First-principles data

When Ni6GaSi [P4/mmm] is calculated with r²SCAN, the RMS Fermi velocity vF,rms is 2.05 10⁵ m/s, the a-axis plasma energy ħω_p is 2.69 eV, the ωp (E ∥ b) is 2.69 eV and the plasma frequency along the c axis is 2.55 eV.
When Ni13Fe3 [P4/mmm, No. 123] is calculated with r²SCAN, the RMS Fermi velocity vF,rms is 4.56 10⁵ m/s, the a-axis plasma energy ħω_p is 6.11 eV, the ωp (E ∥ b) is 6.11 eV and the plasma frequency along the c axis is 5.98 eV.
We ran r²SCAN on Co3Mn2Si [P-3m1, No. 164] and found that its RMS Fermi velocity vF,rms is 5.01 10⁵ m/s, its a-axis plasma energy ħω_p is 3.36 eV, its ωp (E ∥ b) is 3.36 eV and its plasma frequency along the c axis is 3.97 eV.
We ran r²SCAN on In3Rh4Ti [I4/mmm, No. 139] and found that its RMS Fermi velocity vF,rms is 4.45 10⁵ m/s, its a-axis plasma energy ħω_p is 3.03 eV, its ωp (E ∥ b) is 3.03 eV and its plasma frequency along the c axis is 5.22 eV.
When Ho2Rh3Ga [P-3m1] is calculated with r²SCAN, the RMS Fermi velocity vF,rms is 4.90 10⁵ m/s, the a-axis plasma energy ħω_p is 2.91 eV, the ωp (E ∥ b) is 2.91 eV and the plasma frequency along the c axis is 3.11 eV.
We ran r²SCAN on IrNi3Y4 [Pmm2, No. 25] and found that its RMS Fermi velocity vF,rms is 3.74 10⁵ m/s, its a-axis plasma energy ħω_p is 3.94 eV, its ωp (E ∥ b) is 4.22 eV and its plasma frequency along the c axis is 2.38 eV.
We ran r²SCAN on NiAs-type SnIr [P6_3/mmc, No. 194] and found that its RMS Fermi velocity vF,rms is 9.18 10⁵ m/s, its a-axis plasma energy ħω_p is 6.91 eV, its ωp (E ∥ b) is 6.91 eV and its plasma frequency along the c axis is 5.32 eV.
When Fe3Al8 [C2/c] is calculated with r²SCAN, the RMS Fermi velocity vF,rms is 2.12 10⁵ m/s, the a-axis plasma energy ħω_p is 1.22 eV, the ωp (E ∥ b) is 1.47 eV and the plasma frequency along the c axis is 1.66 eV.
We ran r²SCAN on Al4CoFe3 [P4/mmm, No. 123] and found that its RMS Fermi velocity vF,rms is 3.96 10⁵ m/s, its a-axis plasma energy ħω_p is 2.79 eV, its ωp (E ∥ b) is 2.79 eV and its plasma frequency along the c axis is 2.65 eV.
We ran r²SCAN on Al20V2Er [Fd-3m, No. 227] and found that its RMS Fermi velocity vF,rms is 3.76 10⁵ m/s, its a-axis plasma energy ħω_p is 2.70 eV, its ωp (E ∥ b) is 2.70 eV and its plasma frequency along the c axis is 2.70 eV.
We ran r²SCAN on Zn3Cu2Sr [P6/mmm, No. 191] and found that its RMS Fermi velocity vF,rms is 7.55 10⁵ m/s, its a-axis plasma energy ħω_p is 5.87 eV, its ωp (E ∥ b) is 5.87 eV and its plasma frequency along the c axis is 8.12 eV.
When Al4RhBa [Pmma, No. 51] is calculated with r²SCAN, the RMS Fermi velocity vF,rms is 5.54 10⁵ m/s, the a-axis plasma energy ħω_p is 3.20 eV, the ωp (E ∥ b) is 4.05 eV and the plasma frequency along the c axis is 2.93 eV.
When Hf2CoAl8 [P4/mmm] is calculated with r²SCAN, the RMS Fermi velocity vF,rms is 6.20 10⁵ m/s, the a-axis plasma energy ħω_p is 5.23 eV, the ωp (E ∥ b) is 5.23 eV and the plasma frequency along the c axis is 2.25 eV.
When W5Ta2 [R-3m, No. 166] is calculated with r²SCAN, the RMS Fermi velocity vF,rms is 8.14 10⁵ m/s, the a-axis plasma energy ħω_p is 6.35 eV, the ωp (E ∥ b) is 6.35 eV and the plasma frequency along the c axis is 5.61 eV.
We ran r²SCAN on SnIrEr [P-62m, No. 189] and found that its RMS Fermi velocity vF,rms is 3.80 10⁵ m/s, its a-axis plasma energy ħω_p is 2.95 eV, its ωp (E ∥ b) is 2.95 eV and its plasma frequency along the c axis is 4.43 eV.
When Al6Co5Mn [P4/mmm, No. 123] is calculated with r²SCAN, the RMS Fermi velocity vF,rms is 4.63 10⁵ m/s, the a-axis plasma energy ħω_p is 4.28 eV, the ωp (E ∥ b) is 4.28 eV and the plasma frequency along the c axis is 2.51 eV.